Calculated properties

Within r2SCAN+rVV10, the reaction Ga-O + H2 → Ga-H + H-O of one molecule with one Ga-O bond in Ga₂O₃ (amorphous) (at one 1.79 Å bond picked for a low transition state, with the attacked Ga bonded to 4 O, and the leaving O to 2 Ga at an angle of 103° to the bond, at the transition state) (remark: a learned potential made the glass; other bonds change too; reducing the cations instead may be far more favourable) is found to have a Bader charge on the attacked Ga atom of 1.93 e, a QTAIM charge of the leaving O atom of -1.27 e, an AIM charge on the attacking hydrogen atom from the reactant molecule of -0.26 e and a transferred-H Bader charge of 0.28 e.